| Compound | Symmetry | Case | Theory | Remark | Result | measured |
|---|---|---|---|---|---|---|
| Pb6Se7Sn | I4/mmm | - | PBE0+SOC | - | calculated band gap 0.5 eV | - |
| LaRuSi3 | I4mm | - | DFT-HSE06 | - | ΔEf -0.8 eV/atom | - |
| Au3BaIn | I4mm | - | DFT-PBEsol | without LO-TO splitting | top zone-centre optical mode 159 cm⁻¹ | - |
| Nb3W | Pm-3n | - | MN12-SX | - | calculated band gap 0.0 eV | - |
| C2N3Nb2W3 | P-6m2 | - | OFR2 | - | ΔEf -0.6 eV/atom | - |
| IrLu | P6_3/mmc | - | DFT-r2SCAN | - | ΔEf -0.8 eV/atom | IrLu (Pm-3m): formation enthalpy -171 kJ/mol (298 K, high temperature calorimetry) |
| NiSn2 | Fm-3m | - | RPA@r²SCAN | - | ΔEf -0.2 eV/atom | - |
| Lu2BiSbO6 | R3 | - | r²SCAN+rVV10 | - | V/N 16 A^3/atom | - |
| Cu2MgSr | R3m | constrained to the SrMgZn2 lattice | DFT-r2SCAN | - | ρ × λ parallel to the c axis 22.81 10⁻¹⁶ Ω m² | - |
| γ-selenium(IV) oxide | - | - | HSE06+D3(BJ) | - | wavenumber of the lowest-lying optical phonon at the Brillouin zone centre (negative if imaginary) 28.20 cm⁻¹ | - |
| CuGa3P2Se2 | P-4m2 | - | DFT-r2SCAN | - | ΔEf -0.5 eV/atom | - |
| Ba2CuPdSn6 | Amm2 | - | optB88-vdW | - | average DOS within approximately ±0.4 eV of the Fermi level 0.352 states/eV per atom | - |